Zr$_{2}$HfO$_{6}$ (No. 8) by r2SCAN meta-GGA (remark: without LO-TO splitting) => highest phonon wavenumber at q = 0 (without LO–TO splitting) 773 cm⁻¹
PdZrSi (No. 187) by vdW-DF3-opt1 => density of states N(E) averaged over approximately E$_{F}$ ± 0.4 eV 0.449 states/eV per atom
Bi$_{2}$CdEu$_{2}$ (No. 36) by PBEsol+SOC => magnetic moment 2.78 μB/atom
Zn$_{3}$Mo (No. 123), in the TaZn$_{3}$ lattice by HSE06 hybrid DFT => density of states N(E) averaged over approximately E$_{F}$ ± 0.2 eV 0.514 states/eV per atom, Fermi velocity averaged over the Fermi surface 4.502 10⁵ m/s
Zn4S3Se (P-4m2), at 16 GPa by CHGNet 0.3.0 (machine-learned potential) => lowest zone-center optical phonon frequency (negative if imaginary) 60.01 cm⁻¹
ordered Sn$_{0.4}$Si$_{0.2}$Ge$_{0.4}$ (No. 160), P = 2 GPa by r2SCAN meta-GGA => volumetric change -3.167 %
ScCo2ZnGe2 (P-3m1) by r2SCAN meta-GGA => ρ$_{ph}$(300 K) in the ab plane 16.99 micro-ohm cm, phonon-limited electrical resistivity ρ$_{c}$ at room temperature 35.30 micro-ohm cm, λ$_{ep}$ 0.290, 300 K electron mean free path 6.519 nm
Mg$_{4}$Ba$_{2}$P$_{2}$SbAs (No. 107) by DFT-LDA => volume per atom 28.8 Å3/atom
InCd$_{2}$LiTe$_{3}$Se (No. 8) by HSE06 hybrid DFT => computed band gap 1.86 eV
In$_{3}$BiTe$_{6}$ (No. 160) by r2SCAN+rVV10 => volume per atom 32.0 Å3/atom
Sr4As (Pm-3m) by SevenNet-0 (machine-learned potential) => lowest zone-center optical phonon frequency (negative if imaginary) 45.84 cm⁻¹
Hf2Sn (I4/mmm), on the lattice of Ti2Sn by rSCAN => computed band gap 0.00 eV
wurtzite BeO (No. 186), under uniaxial strain of -1% in the [11-20] direction by MACE-MPA-0 (machine-learned potential) => strain energy 0.759 meV per atom, uniaxial stress (tension positive) -3.485 GPa
Cd$_{3}$PbS$_{4}$ (No. 8), biaxial ε$_{∥}$ = +3%, (100) plane by r2SCANh => computed band gap 1.64 eV
HfMgN$_{2}$ (No. 141), under uniaxial strain of +2.4% in the [100] direction by r2SCAN meta-GGA => cell length c 9.052 Å, volumetric mass density 8.562 g/cm³, average nearest-neighbor distance 2.180 Å, smallest first-neighbour distance of hafnium 2.171 Å, longest Hf–X distance (X = first-shell neighbor) 2.257 Å, average lateral strain -0.602 %
Al$_{2}$InScN$_{4}$ (No. 12), P = 2 GPa by PET-OMat-S (machine-learned potential) => κ$_{l}$,avg (300 K) 11.38 W/(m·K), directionally averaged lattice thermal conductivity at room temperature without isotope scattering 11.39 W/(m·K)
H2As2ZrO6 (P-3m1) by RPA@r2SCAN => E$_{f}$ -1.70 eV atom⁻¹
MoGeSi (C2/m) by SevenNet-l3i5 (machine-learned potential) (remark: without LO-TO splitting) => highest phonon wavenumber at q = 0 (without LO–TO splitting) 379 cm⁻¹
AlY$_{3}$ (No. 221) by r2SCAN meta-GGA => K$_{0}$ 51 GPa
Zr$_{3}$SiO (No. 63) by r2SCAN meta-GGA => lowest zone-center optical phonon frequency (negative if imaginary) 127.4 cm⁻¹
Co2PdPt5 (I4/mmm) by r2SCAN meta-GGA => unit cell dimension a 5.465 Å, cell length c 7.736 Å, volumetric mass density 17.24 g/cm³, average nearest-neighbor distance 2.733 Å, smallest first-neighbour distance of platinum 2.733 Å, longest Pt–X distance (X = first-shell neighbor) 2.734 Å
Ga2Al2As3Sb (C2) by PET-OMAD-S+D3(BJ) (machine-learned potential) => Debye characteristic temperature from elastic data 316.9 K
AgGdO (No. 129) by PBEsol+SOC => density of states N(E) averaged over approximately E$_{F}$ ± 0.2 eV 0.153 states/eV per atom, largest local magnetic moment (spin contribution) 6.720 μ_B, maximum magnitude of the site-projected orbital moment 0.030 μ_B
ZnAuNiY (No. 160), biaxial ε$_{∥}$ = +0.75%, (0001) plane by r2SCAN+SOC => volume per atom 18.4 Å3/atom